Simulation summary

compound, case, theory, "average dynamical charge of Mo, Born (transverse) [e]", "average dynamical charge of Hf, Born (transverse) [e]", "average dynamical charge of O, Born (transverse) [e]"
"HfO₂ in the monoclinic P21/c structure, cation sublattice 12.5% occupied by Mo and 6.25% vacant to compensate the dopant charge", "stress-free, one quasi-random Hf26Mo4O64 cell", r2SCAN+rVV10, 5.88, 5.25, -2.50